Task: estimate the DFT (r2SCAN) result for NiAs-type BaO (space group P63/mmc).
Answer: average surface energy of the equilibrium crystal shape 0.68 J/m², area fraction of the dominant facet family in the Wulff shape 42 %, ECS flatness 1, crystal elongation from the Wulff construction 1.01, Wadell sphericity of the Wulff polyhedron 0.96 and formation energy of a 5 nm nanoparticle -2.636 eV/atom

Task: estimate the r2SCAN+rVV10 result for CsIn2SbTe2 (space group P-4m2).
Answer: average surface energy of the equilibrium crystal shape 0.41 J/m², area fraction of the dominant facet family in the Wulff shape 34 %, ECS flatness 1.32, crystal elongation from the Wulff construction 1, Wadell sphericity of the Wulff polyhedron 0.95 and formation energy of a 5 nm nanoparticle -0.527 eV/atom